tetragonal Bi2MgCaRb2 (P-4m2) was studied in vdW-DF3-opt2, where its computed band gap equals 0.56 eV. orthorhombic B4N3Sb (Amm2) (at the lattice parameters of B4N3As) was studied in WC, where its computed band gap equals 0.00 eV. Within DFT (r2SCAN), tetragonal FeNi3 (I4/mmm) (at the lattice parameters of Ni3Sn) is found to have a computed band gap of 0.00 eV. Within GW (G0W0@r2SCAN), monoclinic antimony dioxide (C2/c) (at the lattice parameters of BiO2) is found to have a computed band gap of 3.14 eV. Measurements on unstrained SbO2 (phase not stated) find an optical gap of 2.95 eV (UV spectroscopy).